Compound & System & Functional & Remark & Shortest Si–Co bond length [angstrom] & Maximum bond distance r$_{max}$(Si–Co) [angstrom] & Minimum Si–Si bond length [angstrom] & Longest Si–Si bond [angstrom] & d(Si–Ta_ads) [angstrom] \\
\hline
clean Si-Co-Si trilayer-terminated CoSi$_{2}$(111) & surface Si atom (bonded to 3 Co and 2 Si, and to Ta of the adsorbate; 0.1 Å above the adsorbate-free surface's top heavy atom) beside reacted Ta(NMe2)5 (split into C8H24N4Ta (on Co and Si) and C2H6N (on Si)), surface concentration Γ = 0.91 nm⁻² & r2SCAN+rVV10 & other products may be lower & 2.24 & 2.27 & 2.50 & 2.60 & 3.01 \\